Calculated properties

GLLB-SC run on rhombohedral ordered K0.5Li0.5TaO3 in R3, no. 146, (0001) plane strained biaxially by +2.4% finished: directionally averaged hole effective mass (harmonic mean) = 1.796 mₑ
r2SCAN meta-GGA run on orthorhombic NiYC2 in Amm2, no. 38 finished: mean atomic volume = 12.1 Å³/atom
GW (G0W0@PBE) run on rhombohedral MgBaC2O6 in R-3m, no. 166, initial space group R-3m finished: calculated bandgap energy = 6.99 eV
r2SCAN meta-GGA run on h-BN in P6_3/mmc, no. 194, ε_[11-20] = +2%, uniaxial (remark: doubtful) finished: directionally averaged hole effective mass (harmonic mean) = 1.101 mₑ